First-principles data

Compound	Space group	Case	Functional	Remark	Substitution energy [eV]
Ti2Ru3RhAl2	Pmm2	Ni substituting for Ru (next to 2 Al, 2 Rh, 4 Ru and 6 Ti), 1 in 12	r2SCAN+rVV10	doubtful: it includes the strain energy of another functional's geometry	0.56
Cu4 La1 Pd8	C2/m	point defect Cd_Pd (12-fold site), site fraction 1/16	PBEsol	-	-0.36
tribarium tungstate	C2/m	point defect As_O (3-fold site), site fraction 1/24	HSE06	doubtful: it includes the strain energy of another functional's geometry	5.07
molybdic anhydride-II	P2₁/m	point defect Ge_Mo, site fraction 1/8	r2SCAN	doubtful: it includes the strain energy of another functional's geometry	6.05
Al2 Ru1	Fddd	point defect Ga_Al, site fraction 1/32	r2SCAN	-	0.46
half-Heusler HfRhAs	-	point defect Y_Hf, site fraction 1/8	MACE-MPA-0 (machine-learned potential)	-	-0.18
Fe4 Pt1	I4/m	point defect Zn_Pt, site fraction 1/5	MACE-MPA-0 (machine-learned potential)	-	0.47
Mn5NiS8	I-4m2	Fe substituting for Mn (4-fold site), 1 in 10	HSE06	doubtful: it includes the strain energy of another functional's geometry	-0.04
Ge7 S3 Se1 Te3	P1	point defect Sb_Ge (next to 1 S and 2 Se), site fraction 1/14	BEEF-vdW	doubtful	0.35
iron trigallide	P4₂/mnm	point defect Ru_Fe, site fraction 1/8	PBEsol	-	-0.27
C2 N4 Si1	Pn3̄m	point defect Co_C, site fraction 1/16	HSE06	-	4.45
Cu2 Rb2 S4 Zr1	P1̄	point defect Ra_Rb, site fraction 1/6	HSE06	doubtful: it includes the strain energy of another functional's geometry	-0.71
ZrTiSe4	P2/m	Bi substituting for Zr, 1 in 4	LDA	doubtful: it includes the strain energy of another functional's geometry	4.02
Ba2CaRuO6	Fm-3m	Ta substituting for Ca, 1 in 4	PET-OMat-S (machine-learned potential)	not the ground state	-3.05
Cu2 K1 Nb1 Se4	Pm	point defect Sb_Se (next to 1 Cu and 1 Nb), site fraction 1/16	HSE06	-	2.45
Ga3 Ge2 Ru1 Sc3	P31m	point defect Ti_Sc, site fraction 1/9	PET-OMat-S (machine-learned potential)	-	0.88
YAu2Ga2	Cmme	Cd substituting for Ga (4-fold site), 1 in 12	BEEF-vdW	doubtful: it includes the strain energy of another functional's geometry	0.43
ordered Ga₀.₂₅Al₀.₇₅BN₂	Cm	point defect O_N (site 3 of 8), site fraction 1/16	r2SCAN	doubtful: the cells may differ in a second way, such as a distortion that only some of them made, so their differences needn't come from the stated change	0.42
LiMnPO4	Cmcm	Al substituting for Mn, 1 in 4	HSE06	not the ground state; doubtful: it includes the strain energy of another functional's geometry	1.64
ordered HfIrCoIn₀.₅Al₀.₅	P4̄m2	point defect Rh_Co, site fraction 1/8	BEEF-vdW	doubtful: it includes the strain energy of another functional's geometry	-0.90
Ag1 Ge2 Hf1	P4/nmm	point defect Sn_Ge (next to 4 Ge and 4 Hf), site fraction 1/16	PBEsol	-	0.34
SrAg2Al2	Cmme	Ge substituting for Al (4-fold site), 1 in 12	HSE06	-	0.04
Al4 Cu5	I4/mmm	point defect Pd_Cu (next to 4 Al and 8 Cu), site fraction 1/15	HSE06	-	-1.66
Sn1 Te3	P4/mmm	point defect As_Sn, site fraction 1/8	PBEsol	-	1.04
La1 O6 Os1 Rb2	Fm3̄m	point defect Ba_La, site fraction 1/4	r2SCAN+SOC	-	2.95
Ag1 Y5 Zn2	Fmmm	point defect Cd_Zn, site fraction 1/8	OFR2	doubtful: it includes the strain energy of another functional's geometry	0.26
Nb4InGaB2	P-6m2	Ge substituting for In, 1 in 4	PBEsol	-	-0.32
Cs2PtP2	C2/c	C substituting for P, 1 in 12	PBEsol	-	3.33
Ir1 Nb4 Pd3 Si4	Pm	point defect Mo_Nb (site 3 of 4), site fraction 1/8	PET-OMAD-S (machine-learned potential)	-	0.94
Mo3 S7 Sn1 Te1	P3m1	vanadium-on-Mo substitution (site 1 of 3), site fraction 1/9	rVV10	-	-0.12
K3SeO4F	I4/mcm	H substituting for F, 1 in 4	r2SCAN	-	5.26
NbSe2	P63/mmc	Pt substituting for Nb (site 2 of 2), 1 in 16	PET-OMAD-S (machine-learned potential)	doubtful: it includes the strain energy of another functional's geometry	2.39